crystal, system, method, remark, energy required to desorb the volatile reaction product [eV]
α-cristobalite SiO2(101) with 4.9 single silanols per nm², "etch step (*O)3Si(CH3) + HF(g) + H2O(g) → (*O)2SiF(CH3) + *OH + H2O(g) (HF breaking the Si-O back bond, with H2O as the proton's relay), 1.63 nm² cell", r2SCAN+rVV10, not checked against measurements; a better way to the gas may need less, 0.41